Al on Si's site next to Be on Si's site in 4H-SiC [P63mc] (4H polytype, charge -1, spin 1, on the hexagonal site of Si and the hexagonal site of Si, about C1 symmetry, nucleus: C with 3 Si at 1.85 to 1.87 Å and 1 Al at 2.01 Å, 5.46 Å from the atom with the most spin) was studied in DD-PBE0 on HSE06 geometries (remark: the ground state is unsure), where its carbon-13 contact hyperfine coupling equals 6.32 MHz, its dipolar part of the ¹³C hyperfine interaction, (A∥ − A_iso)/2 equals 5.74 MHz and its integrated spin magnetization in the atom's Voronoi volume equals 0.111 electrons.